Simulation summary

| compound | symmetry | system | functional | remark | result |
|---|---|---|---|---|---|
| Ti6GaSi | P-6m2, hexagonal | V_Ti× center (site 2 of 2), 24-atom cell, chemical potentials of the pure elements | AM05 | doubtful: it includes the strain energy of another functional's geometry | formation energy 2.02 eV |
| SnGeS2Se2 | P21/m, monoclinic | two-dimensional crystal, 2L | r2SCAN meta-GGA | - | ionization potential 6.14 eV |
| Mn2FeAl3 | P4/mmm, tetragonal | Pb_Al center (13-fold site), 1 of 12 replaced | PBEsol+DMFT | - | largest lasting moment of a d shell in the paramagnet 2.790 μB; largest instantaneous moment of a d shell 3.126 μB |
| RuNiCu4Al6 | P4mm, tetragonal | V_Al× center (site 6 of 6), 48-atom cell, chemical potentials of the pure elements | r²SCAN+SOC | doubtful: it includes the strain energy of another functional's geometry | formation energy 3.61 eV |
| Zr2VS4Te2 | Cm, monoclinic | Li_i× center, 27-atom cell, chemical potentials of the pure elements | r²SCAN+D3(BJ) | - | formation energy -2.58 eV |
| CdZn3Se2Te2 | R3m, rhombohedral | (11-20) facet, 10.5 Å thick film | r2SCAN meta-GGA | - | surface energy 0.31 J/m² |
| Ru5Ir | P-62m, hexagonal | - | DFT (PBEsol) | - | formation energy -0.04 eV per atom |
| Sn2Sb2Se5 | P-3m1, trigonal | S_Se center (next to 3 Sb), x_S = 2.86% | rVV10 | - | calculated gap between filled and empty levels 0.038 eV |